Calculated properties

At the ωB97M-V//r2SCAN+rVV10 level, the ligand transfer F* + TiCl4 → Cl* + TiFCl3, which hands Cl to a top Ga atom (originally bonded to 6 F) on GaF3(01-12) at its sixfold site (2.01 nm² cell) (remark: r2SCAN+rVV10 missed its lab check on barriers; a higher saddle may lie on the way; the saddle covers only part of the step; the saddle may be that of another motion) shows an activation energy Ea, referenced to the adsorbed state of 0.81 eV, a TS energy relative to separated reactants of -0.76 eV and an energy barrier of the back reaction from the adsorbed products of 0.15 eV.

According to r²SCAN, a free-standing 1.83 nm thick (100) film of ScAl2 (space group Fd-3m) (19 atomic layers, both faces Al-terminated, 300 K, current along the less conductive in-plane <110> axis, by projection on atomic spheres) has a proportion of the total ballistic conductance G_bal in atomic plane 19 from the top (a plane of aluminum) of 2.1 %.

At the binary-encounter-Bethe (BEB) theory on G0W0 levels//ωB97X-D3(BJ) level, gaseous V(SH)3 (name: tris(sulfanyl)vanadium) (remark: not checked against measurements) shows a σ_max (total electron-impact ionization) of 16.6 Å² and an electron energy at which the ionization cross section peaks of 65 eV.

According to r²SCAN, an ordered alloy with C on 1 of 8 In sites in indium monophosphide (space group F-43m) (neutral In7CP8 cell of symmetry R3m) (remark: good to about 1 Å³) has a ΔV per C atom vs. the undoped host of -20.5 Å³.

According to HSE, a silicon dopant on an aluminum site adjacent to a germanium dopant on an aluminum site (Si_Al–Ge_Al) in aluminium nitride (charge +1, spin 1/2, about Cs symmetry, nucleus: Al with 4 N at 1.88 to 1.90 Å, 6.21 Å from the atom with the most spin, mean of 2 alike) (remark: this charge is never the stable one; rough, as it's sensitive to the k-mesh; the isotropic part lacks core polarization) has a smallest-magnitude principal component of A(²⁷Al) of 9.02 MHz, an aluminum-27 A-tensor principal value ranked second by magnitude of 9.29 MHz and a ²⁷Al principal hyperfine constant Aii (largest in magnitude) of 9.70 MHz.

According to ωB97M-V//ωB97X-D3(BJ), the vapor-phase conversion of AlF3 to Al(CH3C(O)O)F2 by protonolysis with CH3C(O)OH (byproduct HF) (remark: this method missed its lab check on activation energies; the saddle lies below the separated products) has an enthalpy barrier at 298 K with respect to the free reactants on the singlet potential energy surface of -59.4 kJ/mol.

According to HSE06-D3(BJ)//r2SCAN+rVV10, the etch step (*Ge)2GeBr2 + Br(g) → (*Ge)GeBr3 + *Ge• (Br• breaking the Ge-Ge back bond; once the site has reacted with 1 Br2) on Ge(100)-(2×1):Br with one Br on each dimer atom (1.28 nm² cell) (remark: this method missed its lab check on barriers; includes the strain of a crowded layer; its electronic state is in doubt; one ligand starts as a bridge to another atom; other bonds change too; semilocal DFT tends to lower or remove radicals' barriers; without the halogen atom's spin-orbit coupling) has a TS energy relative to separated reactants of -0.04 eV.

At the HSE06 ΔSCF on r2SCAN+rVV10 geometries level, a surface O atom (bonded to H and Hf, and to In of the adsorbate; accepting an H bond from O; 0.3 Å below the adsorbate-free surface's top heavy atom) beside the adsorbed product of the step O-H* + InMe3 → O-InMe2* + CH4 on hydroxylated m-HfO2(-111) surface with terminal OH, bridging OH and H2O coverages of 2.3, 2.3 and 2.3 nm⁻² (coverage 0.76 per nm²) (remark: its lab check passed, but had no case like this; the product may have lower forms) shows an EB(O 1s) (adsorbate-free surface E_vac = 0, calibrated to one experimental line) of 536.37 eV and an EB(O 1s) − EB(substrate O 1s) of 1.65 eV.